First-principles data

[r²SCAN+D4] Ga₂SbSe₂ (R3̄m, #166), (0001) slab: E_surf = 0.12 J m⁻²
[r2SCAN] Na6WSiS8 (I-4), (101) surface: E_surf = 0.28 J m⁻²
[r²SCAN+U] La2FeAlO6 (R-3), (01-15) surface: E_surf = 1.46 J m⁻²
[r2SCAN] AgSbO₃ (R3̄c, #167), (101̄7) slab: E_surf = 1.09 J m⁻²